First-principles data

compound, space group, system, theory, result, experiment
Pd2AuCu3, P4/mmm, "Zn substituting for Pd, 1 in 8", r2SCAN meta-GGA, a-axis lattice constant 3.056 angstrom; c-axis lattice parameter 8.711 angstrom; average bond length at the dopant site (14 nearest neighbors) 2.742 angstrom; per-atom volume change ΔV/V0 -0.460 %, -
β-As2Te3, R-3m, "S substituting for As, 1 in 14", r2SCAN+D3(BJ), a-axis lattice constant 4.082 angstrom; c-axis lattice parameter 29.51 angstrom; average bond length at the dopant site (6 nearest neighbors) 3.156 angstrom; per-atom volume change ΔV/V0 1.340 %, -
MoP, P3m1, "Gd_Mo center, 1/18 substitution", DFT (PBEsol), a-axis lattice constant 3.234 angstrom; c-axis lattice parameter 3.195 angstrom; average bond length at the dopant site (6 nearest neighbors) 2.573 angstrom; per-atom volume change ΔV/V0 2.409 %, -
Hf5Si3, P6_3/mcm, "In_Hf center (15-fold site), 1/20 substitution", r2SCAN meta-GGA, a-axis lattice constant 7.855 angstrom; c-axis lattice parameter 5.508 angstrom; average bond length at the dopant site (15 nearest neighbors) 3.226 angstrom; per-atom volume change ΔV/V0 0.242 %, -
ordered Mg0.25Cd0.25Zn0.5S, P3m1, "In_Cd center, 1/4 substitution", r2SCAN meta-GGA, a-axis lattice constant 3.932 angstrom; c-axis lattice parameter 13.11 angstrom; average bond length at the dopant site (4 nearest neighbors) 2.585 angstrom; per-atom volume change ΔV/V0 1.028 %, -
Pd5Zn2Al, I4/mmm, -, r2SCAN meta-GGA, a-axis lattice constant 4.048 angstrom; c-axis lattice parameter 13.89 angstrom; mass density 10.07 g cm⁻³; mean nearest-neighbor separation 2.630 angstrom; separation of the closest pair of atoms 2.598 angstrom, -
MgV2O4, I41/amd, -, r2SCAN meta-GGA, a-axis lattice constant 5.855 angstrom; c-axis lattice parameter 8.584 angstrom, -
1T-TiTe2, P-3m1, "Ge_Ti center, with 5.56% germanium", r2SCAN+rVV10, a-axis lattice constant 3.810 angstrom; c-axis lattice parameter 6.555 angstrom; average bond length at the dopant site (6 nearest neighbors) 2.829 angstrom; per-atom volume change ΔV/V0 0.779 %, -
ordered InAs0.75Sb0.25, I-42m, -, r2SCAN meta-GGA, a-axis lattice constant 6.235 angstrom; c-axis lattice parameter 12.40 angstrom, -
rock salt ScN, Fm-3m, -, DFT (PBEsol), a-axis lattice constant 4.466 angstrom, a = 4.505 Å (NaCl type)
Ba2BiInSe5, Cmc2_1, "Ti_Bi center, with 16.7% titanium", HSE06 hybrid DFT, a-axis lattice constant 4.309 angstrom; lattice constant b 19.16 angstrom; c-axis lattice parameter 13.33 angstrom; average bond length at the dopant site (6 nearest neighbors) 2.730 angstrom; per-atom volume change ΔV/V0 -1.134 %, -
La3Ru2Sn7, P2/m, -, r2SCAN meta-GGA, a-axis lattice constant 4.721 angstrom; lattice constant b 4.714 angstrom; c-axis lattice parameter 14.18 angstrom, -
ordered HgS0.25Se0.75, Pmn2_1, -, r2SCAN meta-GGA, a-axis lattice constant 8.639 angstrom; lattice constant b 7.496 angstrom; c-axis lattice parameter 7.085 angstrom, -
Cd2HgTe3, -, "thin (100)-oriented layer, film thickness ca. 14 Å, Miller–Bravais indices {11-20} in the underlying hexagonal lattice", DFT (PBEsol), a-axis lattice constant 7.531 angstrom; lattice constant b 7.942 angstrom; mean nearest-neighbor separation 2.777 angstrom; thickness d from the bottommost to the topmost atom 11.94 angstrom, -
Ti6MoFe, I4/mmm, "Ta_Mo center, 1/4 substitution", r2SCAN meta-GGA, a-axis lattice constant 4.381 angstrom; c-axis lattice parameter 13.24 angstrom; average bond length at the dopant site (8 nearest neighbors) 2.678 angstrom; per-atom volume change ΔV/V0 0.625 %, -
In2Ga2N3As, R3m, -, r2SCAN meta-GGA, a-axis lattice constant 3.557 angstrom; c-axis lattice parameter 35.22 angstrom, -
AgHS, Ama2, "Se_S center, 1/8 substitution", r2SCAN meta-GGA, a-axis lattice constant 6.042 angstrom; lattice constant b 6.316 angstrom; c-axis lattice parameter 5.694 angstrom; mean dopant–nearest-neighbour distance 1.470 angstrom; per-atom volume change ΔV/V0 1.550 %, -
Y2ScIn3Se6, C2/m, -, DFT (PBEsol), a-axis lattice constant 6.940 angstrom; lattice constant b 11.97 angstrom; c-axis lattice parameter 7.908 angstrom, -
Sn6SiO8, I-4m2, "Na_Sn center, 1/12 substitution", r2SCAN meta-GGA, a-axis lattice constant 7.304 angstrom; c-axis lattice parameter 10.07 angstrom; average bond length at the dopant site (2 nearest neighbors) 2.231 angstrom; per-atom volume change ΔV/V0 -3.289 %, -
Bi3SbTe6, P2_1/m, -, DFT (PBEsol), a-axis lattice constant 12.84 angstrom; lattice constant b 4.319 angstrom; c-axis lattice parameter 13.04 angstrom; mass density 7.362 g cm⁻³; mean nearest-neighbor separation 2.981 angstrom; lattice angle β of the conventional cell 109.1 °, -
Si5C7, Pmm2, "As_Si center (site 4 of 5), 1/20 substitution", r2SCAN meta-GGA, a-axis lattice constant 2.935 angstrom; lattice constant b 3.003 angstrom; c-axis lattice parameter 13.40 angstrom; average bond length at the dopant site (4 nearest neighbors) 1.910 angstrom; per-atom volume change ΔV/V0 0.416 %, -
ordered Ba0.5Ca0.5ZnGa, P-3m1, -, r2SCAN meta-GGA, a-axis lattice constant 4.575 angstrom; c-axis lattice parameter 8.008 angstrom, -
InSiTe3, P-31m, "Bi_Si center, 1/6 substitution", r2SCAN+D3(BJ), a-axis lattice constant 7.171 angstrom; c-axis lattice parameter 7.194 angstrom; average bond length at the dopant site (4 nearest neighbors) 2.860 angstrom; per-atom volume change ΔV/V0 2.115 %, -
ordered Ga0.6Al0.4As0.4Sb0.6, I-4m2, -, r2SCAN meta-GGA, a-axis lattice constant 4.218 angstrom; c-axis lattice parameter 29.78 angstrom, -